Simulation summary

Task: estimate the rev-vdW-DF2 result for the reaction Ti(N(CH3)2)* → Ti(CH3NCH2)* + H* on N/Ti-terminated TiN(100) (remark: this method puts whole depositions too far uphill).
Answer: surface reaction energy ΔE, each adsorbate in its own cell 0.60 eV

Q: What does r²SCAN+rVV10 give for acetylacetone (enol) adsorbed on Mo(110), with half a layer of O in threefold hollows (2×1) (coverage 0.89 per nm², reacted: split into C5H7O2 (on Mo) and H (on Mo), 1 O-H bond opened) (remark: not checked against measurements; other products may be lower)?
A: The reaction energy for chemisorption from the gas, with reaction at the surface (negative = exothermic) is -2.79 eV.

Q: What does HSE06-D3//r²SCAN+rVV10 give for OH adsorbed on hydroxylated α-Al2O3(0001), with 15.3 bridging OH per nm² (coverage 0.73 per nm², reacted: OH2 (with H from the surface, unbound)) (remark: not checked against measurements; other products may be lower)?
A: The reaction energy for chemisorption from the gas, with reaction at the surface (negative = exothermic) is -0.88 eV.

Q: What does PBEsol on r²SCAN+rVV10 geometries give for perovskite SrTiO3 with 1 Ba for Sr in 4 formula units ((001) film clamped to the lattice of SrRuO3, space group Pm, pseudocubic axes a ≤ b) (remark: not checked against measurements; for one orientation of the dopants)?
A: The avg. Ba Born effective charge (BEC, aa component) is 2.75 e, the average Born dynamical charge of Ba along b is 2.75 e, the mean cc component of the Born effective charge tensor of Ba is 2.76 e, the avg. Sr Born effective charge (BEC, aa component) is 2.56 e, the average Born dynamical charge of Sr along b is 2.56 e and the mean cc component of the Born effective charge tensor of Sr is 2.59 e.

Q: What does detailed balance with unit sticking on r²SCAN+rVV10//rev-vdW-DF2 give for HCN on the Al-terminated (001) surface of θ-phase CuAl2 (remark: the same calculation in rev-vdW-DF2 missed its lab check on binding energies; the surface itself rearranges)?
A: The lg(k_des/s⁻¹) at T = 200 °C is -0.8, the lg(k_des/s⁻¹) at T = 300 °C is 2.4 and the lg(k_des/s⁻¹) at T = 400 °C is 4.5.

Task: estimate the rev-vdW-DF2 result for the transition state for diffusion of O into the Al/Sc-terminated Al3Sc(111) surface (the most weakly bound atom of an adsorbed layer of 10.3 O atoms/nm² (9 per cell), with the others left on the surface, between its most stable site up to 2.15 Å deep and that 2.15 to 4.3 Å deep) (remark: the layer reconstructs the surface, and other reconstructions may be lower).
Answer: signed vertical distance of O above the clean slab's top atoms -1.29 Å, O–Al NN distance 1.86 Å, O–Sc NN distance 2.27 Å, distance from O to its nearest O neighbor in the adlayer 2.53 Å and Bader net atomic charge Q(O) -1.79 e

Task: estimate the r²SCAN+rVV10 on r²SCAN geometries result for an extra Mo atom in amorphous Ta2O5 (mean over cells' lowest sites) (remark: not checked against measurements; a learned potential made the glass).
Answer: (6+/5+) level relative to the valence band maximum 1.62 eV, (5+/4+) level relative to the valence band maximum 2.14 eV, (4+/3+) level relative to the valence band maximum 2.66 eV, (3+/2+) level relative to the valence band maximum 2.70 eV, (2+/+) level relative to the valence band maximum 2.99 eV and (+/0) level relative to the valence band maximum 3.37 eV

Task: estimate the r²SCAN+rVV10 result for a free-standing ZrO2 slab (parent phase: tetragonal P42/nmc, orientation: (001), cation layers: 6) (indexed on a 3.6 × 3.6 × 5.2 Å cell, with 2 H2O taken up on each face per 26 Å² cell) (remark: this method missed its lab check; the film left that phase as it relaxed, and what it became depends on the search).
Answer: ΔE_ads per H2O vs. the bare slab (exothermic if negative) -1.487 eV